Calculated properties

The band of the symmetric C-F stretch of CF bonded to C and two F (mixed with the skeletal bend at C bonded to C and two O; C-C stretch of C bonded to C and two O; one mode per cell) at the reacting site after the step OH* + CF3COOH → O2CCF3* + H2O on hydroxylated (-111) face of monoclinic-phase HfO2 with singly coordinated OH at 2.3 nm⁻² and bridging OH at 2.3 nm⁻² (1.3 nm² cell) was studied in rev-vdW-DF2 (remark: the product may have lower forms), where its average bond length for the stretching mode equals 1.352 Å. Within r2SCAN on HSE06 geometries, Al on C's site next to N on C's site in C in Fd-3m (charge +1, spin 1/2, about Cs symmetry, nucleus: C with 4 C at 1.52 to 1.55 Å, 2.36 Å from the atom with the most spin, mean of 2 alike, the higher in isotropic coupling's size of 2 such) (remark: probably depends on the cell's size) is found to have a spin density integrated over the atom's Voronoi cell of 0.021 electrons. Within ωB97M-V/SMD//B3LYP-D4, the aqueous reaction H2O + Sc(OH)2(NHScF(OH)(H2O))(H2O) → Sc(OH)2(NH2)(H2O) + ScF(OH)2(H2O) (undissociated molecules at 1 mol/L in pure water, no explicit solvent) (remark: checked against only a few measurements) is found to have a Gibbs free energy change for the reaction at 25 °C of -49.1 kJ mol⁻¹ and an electronic reaction energy of -22.8 kJ mol⁻¹. In2O3 (Ia-3) with Mo on 3.12% of the In sites (9.5×10²⁰ cm⁻³) (periodic array of neutral dopants, site beside 6 O, at the undoped r2SCAN lattice, site symmetry -3, no spin-orbit coupling) was studied in LAK on r2SCAN geometries (remark: the same calculation in HSE06 missed its lab check; another form is close in energy, and other methods may prefer it; dopant states pin the Fermi level, so the carrier count is an estimate), where its calculated energy gap change due to doping, between the band edges of host character equals 0.082 eV.